We ran DFT-r2SCAN on CoIr$_3$ (R$\bar{3}$m, rhombohedral) and found that its magnetic moment is 0.49 μB per atom. When Ce$_3$LaO$_{12}$Ti$_4$ (Pm, monoclinic) is calculated with r2SCAN+U, the magnetic moment is 0.35 μB per atom. We ran r2SCAN+rVV10 on K3Y2CrSe6 (C2/m) and found that its magnetic moment is 0.25 μB per atom. When Ce$_3$HfO$_7$ (Cmcm, orthorhombic) is calculated with r2SCAN+U, the magnetic moment is 0.18 μB per atom. We ran r2SCAN+U on F$_6$NaTiTl$_2$ (I4/mmm, tetragonal) and found that its magnetic moment is 0.10 μB per atom. We ran DFT-r2SCAN on YZnZr$_2$ (P4mm, tetragonal) and found that its magnetic moment is 0.14 μB per atom. When Ba2Co12Si7 (P-6) is calculated with DFT-r2SCAN, the magnetic moment is 0.37 μB per atom. We ran DFT-r2SCAN on BNU (Cmcm, orthorhombic) and found that its magnetic moment is 0.00 μB per atom. We ran DFT-r2SCAN on In$_3$ZnZr$_5$ (P6$_3$/mcm, hexagonal) and found that its magnetic moment is 0.00 μB per atom. We ran DFT-r2SCAN on LaCo2Si2 (P4/nmm) and found that its magnetic moment is 0.00 μB per atom. When Co$_2$RuSc$_3$ (P4/mmm, tetragonal) is calculated with DFT-r2SCAN, the magnetic moment is 0.00 μB per atom. We ran DFT-r2SCAN on Mn$_7$N$_{10}$Sr (Pc, monoclinic) and found that its magnetic moment is 0.00 μB per atom. We ran DFT-r2SCAN on Cs2BiPuO6 (Fm-3m) and found that its magnetic moment is 0.00 μB per atom. We ran r2SCAN+rVV10 on CrCs$_4$S$_4$ (P4$_2$/nmc, tetragonal) and found that its magnetic moment is 0.00 μB per atom. When Co$_2$CuLa$_3$ (P2$_1$/c, monoclinic) is calculated with DFT-r2SCAN, the magnetic moment is 0.00 μB per atom. When AuBr$_4$Ca (P2$_1$/c, monoclinic) is calculated with r2SCAN+rVV10, the magnetic moment is 0.00 μB per atom. We ran DFT-r2SCAN on Nb6FeCo (Pm-3) and found that its magnetic moment is 0.00 μB per atom. When Cs2NbI4F2 (I4/mmm) is calculated with r2SCAN+rVV10, the magnetic moment is 0.00 μB per atom. We ran r2SCAN+rVV10 on FrNpSe$_3$ (Pm$\bar{3}$m, cubic) and found that its magnetic moment is 0.40 μB per atom. When As$_4$Mn$_3$Rh (P2/m, monoclinic) is calculated with DFT-r2SCAN, the magnetic moment is 1.47 μB per atom. We ran DFT-r2SCAN on AlMoPd$_6$ (P4/mmm, tetragonal) and found that its magnetic moment is 0.00 μB per atom. We ran DFT-r2SCAN on AlCu$_2$S$_4$Sr (I$\bar{4}$2m, tetragonal) and found that its magnetic moment is 0.00 μB per atom. When NpRb$_3$Se$_6$V$_2$ (C2/m, monoclinic) is calculated with r2SCAN+rVV10, the magnetic moment is 0.67 μB per atom. We ran r2SCAN+U on Cr$_3$NiO$_{24}$P$_6$ (P1, triclinic) and found that its magnetic moment is 0.12 μB per atom.